Calculated properties

At the rev-vdW-DF2 level, the reaction RuCp2* + O* → Ru(Cp)* + cyclo[CH(O)CHCHCHCH]* on Ru(0001) (remark: this method missed its lab check; the path may rise further; only an estimate, as no saddle converged) shows an energy barrier measured from the isolated adsorbed reactants of 1.29 eV.

At the RPBE//rev-vdW-DF2 level, the reaction Al(CH3)2* + MoO2Cl2* → Al(CH3)2Cl* + MoO2Cl* on Mo(321) (remark: the barrier may be too low, as DFT didn't follow the whole path; a much lower path may exist) shows an energy barrier measured from the isolated adsorbed reactants of 1.76 eV.

According to rev-vdW-DF2, conversion of surface-bound cyclo[CCCHCHCHCH] to cyclo[CCCCHCHCH] by O adatoms, with OH* as co-product, on Ir(111) (remark: this method missed its lab check) has an energy barrier measured from the isolated adsorbed reactants of 1.62 eV.

According to r2SCAN+rVV10//rev-vdW-DF2, the elementary step *Al(CH<sub>3</sub>)<sub>3</sub>F + *RhF<sub>5</sub> → *Al(CH<sub>3</sub>)<sub>2</sub>F + *Rh(CH<sub>3</sub>)F<sub>5</sub> on the Rh(111) surface (remark: the same calculation in rev-vdW-DF2 missed its lab check; a bond is so stretched that an adsorbate may be little more than its pieces; a pose with a barely broken bond is lower; only an estimate, as no saddle converged; the slab's lower magnetic state isn't used; further bonds break past the saddle) has an energy barrier measured from the isolated adsorbed reactants of 0.46 eV.

According to RPBE//rev-vdW-DF2, the reaction CH3CH(CH2)NC* + O* → CH3C(CH2)NC* + OH* on Ni(111) has an energy barrier measured from the isolated adsorbed reactants of 0.97 eV.

According to r2SCAN+rVV10//rev-vdW-DF2, the reaction Ti(CH3)2Cp2* + H* → Ti(CH3)Cp2* + CH4* on Al-terminated Al3Ti(110) (remark: the same calculation in rev-vdW-DF2 missed its lab check; may include the slab's own magnetism) has an energy barrier measured from the isolated adsorbed reactants of 1.27 eV.

According to r2SCAN+rVV10//rev-vdW-DF2, the MoCl<sub>4</sub> + SiCl<sub>3</sub> → MoCl<sub>3</sub> + SiCl<sub>4</sub> reaction with all species adsorbed on Si-terminated Mo<sub>3</sub>Si(110) (remark: the same calculation in rev-vdW-DF2 missed its lab check; further bonds break past the saddle) has an energy barrier measured from the isolated adsorbed reactants of 1.20 eV.

According to RPBE//rev-vdW-DF2, the elementary step NH<sub>3</sub>* + Br* ⟶ NH<sub>2</sub>* + HBr* on Al-terminated γ-phase TiAl(110) (remark: a lower minimum lies just before the saddle) has an energy barrier measured from the isolated adsorbed reactants of 1.55 eV.

At the optB88-vdW//rev-vdW-DF2 level, the reaction of adsorbed TaH<sub>2</sub> with adsorbed H to form adsorbed TaH and H<sub>2</sub> on the N-terminated (10-11) surface of ε-TaN (remark: the same calculation in rev-vdW-DF2 missed its lab check; freeing the products takes more than this barrier; an earlier saddle may be higher; a reactant or product has no intact minimum) shows an energy barrier measured from the isolated adsorbed reactants of 1.53 eV.

According to rev-vdW-DF2, the surface reaction CH<sub>2</sub>* + O* ⟶ CH* + OH* on the W(110) slab (remark: this method missed its lab check) has an energy barrier measured from the isolated adsorbed reactants of 1.19 eV.

At the RPBE//rev-vdW-DF2 level, the Al(CH<sub>3</sub>)<sub>3</sub>Cl + Ta(CH<sub>3</sub>)<sub>3</sub>Cl → Ta(CH<sub>3</sub>)<sub>4</sub>Cl + Al(CH<sub>3</sub>)<sub>2</sub>Cl reaction with all species adsorbed on Al-terminated Al<sub>3</sub>Ta(110) (remark: only an estimate, as no saddle converged) shows an energy barrier measured from the isolated adsorbed reactants of 1.54 eV.